DFT results

formula, symmetry, method, calculated bandgap energy [eV]
Ag4In4Se5S3, "P1, no. 1", sX-LDA, 1.16